First-principles data

When a neutral vacancy on the C sublattice (VC) (next to 1 Cr, 3 Hf and 2 Ti) in monoclinic Hf4TiCrC4 in C2/m (supercell size: 30 atoms) is calculated with AM05, the density of states N(E) averaged over approximately E_F ± 0.4 eV is 0.663 states/eV per atom.
We ran GLLB-SC on Janus SnSSe and found that its calculated E_g^dir is 2.283 eV.
We ran BEEF-vdW on Zr2RhCo in Cmcm and found that its density of states N(E) averaged over approximately E_F ± 0.4 eV is 0.741 states/eV per atom.
When a neutral vacancy on the Bi sublattice (VBi) (next to 3 Al and 1 Ga) in rhombohedral ordered Ga0.5Al0.5Bi in R3m (supercell size: 28 atoms) is calculated with r²SCAN, the density of states N(E) averaged over approximately E_F ± 0.4 eV is 0.347 states/eV per atom.
When tetragonal La3Cr2N6 in I4/mmm is calculated with OFR2, the density of states N(E) averaged over approximately E_F ± 0.4 eV is 0.495 states/eV per atom and the spin polarisation in the vicinity of the Fermi level is 61.47 %.
When the rhombohedral In2Te3(10-11) surface in R-3c (12.2 Å thick film) is calculated with GGA-PBEsol, the E_vac − E_CBM is 4.7 eV.
When the monoclinic Hf2Co3Si4(001) surface in P2_1/c (9.6 Å thick film) is calculated with GGA-PBEsol, the density of states N(E) averaged over approximately E_F ± 0.2 eV is 0.670 states/eV per atom.
When monoclinic YAg8Al4 in C2/m is calculated with r²SCAN, the density of states N(E) averaged over approximately E_F ± 0.4 eV is 0.317 states/eV per atom.
We ran WC on a neutral vacancy on the N sublattice (VN) (site 1 of 2) in trigonal Al2NP in P3m1 (32-atom cell, chemical potentials of the pure elements) (remark: doubtful: it includes the strain energy of another functional's geometry) and found that its E_form is 4.4 eV.
We ran LDA on a substitutional Cd impurity at the Cu site (CdCu) in hexagonal CuCNS in P6_3mc (substitution level 1/8) (remark: doubtful: it includes the strain energy of another functional's geometry) and found that its substitutional energy is 1.9 eV.
When the (010) surface of KSnH in P21/m (6.9 Å film) is calculated with sX-LDA (remark: doubtful: it includes the strain energy of another functional's geometry), the E_surf is 0.3 J m-2.
When hexagonal Fe2Ge in P-62m is calculated with PET-OMat-S (machine-learned potential) (remark: without LO-TO splitting), the ω_max(Γ) is 296 cm⁻¹.